First-principles data

Crystal & Theory & Remark & Result \\
\hline
SiHCl on the (211) surface of rhodium & rev-vdW-DF2 & some starts fell apart, so it may be short-lived & shortest bond from adsorbate Si to surface Rh 2.29 Å; shortest bond from adsorbate H to surface Rh 1.71 Å; Si-H bond length within the adsorbate 1.76 Å; Si-Cl bond length within the adsorbate 2.07 Å \\
SiF2 adsorbed on Si-terminated MnP-type RhSi(011) (axes b < a < c) & rev-vdW-DF2 & - & shortest bond from adsorbate Si to surface Rh 2.33 Å; F-Si bond length within the adsorbate 1.61 Å \\